Computed values

PBEsol run on MnCoCd2 (P4/mmm) finished: net moment = 1.22 μB per atom
r2SCAN run on CaFeIrGe2 (I-4m2) finished: net moment = 0.55 μB per atom
r2SCAN-L run on MoTlF6 (Fm-3m) finished: net moment = 0.12 μB per atom
PBEsol run on MnGe (P213), collinear uudd ordering finished: net moment = 0.00 μB per atom [measured: MnGe (B20, P213): saturation moment per atom = 0.95 μB (in a saturating field, 5 K, approximate; field-induced technical saturation above about 13 T, helimagnet, magnetization curves)]
HSE06 run on MnB4 (Immm), spins up-up-down finished: net moment = 0.05 μB per atom
EV93 run on Al2Co7Ni (P3m1), at 20 GPa finished: net moment = 0.95 μB per atom
PBEsol run on FePdTi2 (P4/mmm) finished: net moment = 0.10 μB per atom
r2SCAN run on Ru2CoPt4Cu (P4/mmm) finished: net moment = 0.78 μB per atom
r2SCAN run on Fe2Ir3 (C2/m), spins 120° spiral finished: net moment = 0.00 μB per atom
r2SCAN run on Co2NiAl (P4/mmm) finished: net moment = 0.77 μB per atom
HSE06+D3(BJ) run on HfZrVS6 (Cm), spins alternating (110) planes finished: net moment = 0.00 μB per atom
PBEsol run on La2Co2ZnCd (P-3m1), constrained to the La2Pd2ZnCd lattice finished: net moment = 0.04 μB per atom
r2SCAN run on Fe4CoNi2 (Fmm2), +1% (001) biaxial strain finished: net moment = 2.01 μB per atom
r2SCAN run on V2FeC2 (Cmc21) finished: net moment = 0.43 μB per atom
PBEsol run on Co4AgRu5 (P4/mmm), +2% uniaxial strain along [100] (remark: doubtful) finished: net moment = 0.41 μB per atom
HSE12s run on SiMnSe4 (C2/m), -1% (100) biaxial strain finished: net moment = 0.50 μB per atom
N12 run on CsCl-type CoSi (Pm-3m), +0.8% uniaxial strain along [001] finished: net moment = 0.23 μB per atom
WC run on Hf2Ir2Co2InGa (P-4m2) finished: net moment = 0.25 μB per atom
rev-vdW-DF2+SOC run on CrSCl (P3m1) finished: net moment = 1.00 μB per atom
r2SCAN run on LaCoGe (P4/nmm), magnetic moments reversed on every other (100) plane finished: net moment = 0.00 μB per atom
r2SCAN run on TmMn2Sn2 (I4/mmm) finished: net moment = 1.88 μB per atom
r2SCAN run on U2Co3Si (P63/mmc) finished: net moment = 0.34 μB per atom
r2SCAN run on MnCu14Sn (P4/mmm) finished: net moment = 0.28 μB per atom
SCAN+rVV10 run on Cs2Rh2NiS4 (Fmmm) finished: net moment = 0.22 μB per atom